Q: What does DFT-r2SCAN give for La-substituted wurtzite AlN (8.33% cation-site substitution) ((0001) film, in-plane biaxial strain -3%, a single quasi-random Al₄₄La₄N₄₈ configuration) (remark: the same calculation in r2SCAN+rVV10 missed its lab check)?
A: The optical permittivity perpendicular to c is 4.62 and the optical permittivity along c is 4.86.

Task: estimate the DFT-r2SCAN result for Al-substituted wurtzite Ga₀.₇₅Sc₀.₂₅N (33.3% cation-site substitution) (0 GPa, Ga₂₀Al₁₆Sc₁₂N₄₈ quasirandom supercell, single configuration) (remark: the same calculation in r2SCAN+rVV10 missed its lab check).
Answer: optical permittivity perpendicular to c 5.25 and optical permittivity along c 5.43